Simulation summary

* 4H-SiC, chlorine atom occupying a carbon lattice site, 4H polytype, charge +2, spin 1/2, on the hexagonal site of C, about Cs symmetry, nucleus: Si with 3 C at 1.83 Å, 1 Cl at 2.50 Å and 3 Si at 2.62 to 2.63 Å, with the most spin: r2SCAN on HSE06 geometries (remark: the isotropic part lacks core polarization) isotropic part of the ²⁹Si hyperfine tensor -140 MHz, anisotropic HF interaction constant b for ²⁹Si (defined by A∥ = a + 2b) -44.7 MHz
* Si, germanium–cobalt defect pair (Ge(Si)–Co(i)), charge +1, spin 1, about C2v symmetry, nucleus: Si with 3 Si at 2.35 to 2.39 Å, 1 Ge at 2.43 Å and 1 Co at 2.44 Å, 2.44 Å from the atom with the most spin, mean of 2 alike: DD-PBE0 on HSE06 geometries (remark: the isotropic part lacks core polarization) isotropic part of the ²⁹Si hyperfine tensor -5.08 MHz, anisotropic HF interaction constant b for ²⁹Si (defined by A∥ = a + 2b) 1.60 MHz
* low quartz (SiO2), gallium–hydrogen defect pair (Ga(Si)–H(i)), charge -1, spin 1/2, about C1 symmetry, nucleus: Si with 4 O at 1.57 to 1.63 Å, 3.23 Å from the atom with the most spin: DD-PBE0 on HSE06 geometries (remark: this charge is never the stable one; the isotropic part lacks core polarization) isotropic part of the ²⁹Si hyperfine tensor -12.7 MHz, anisotropic HF interaction constant b for ²⁹Si (defined by A∥ = a + 2b) -1.30 MHz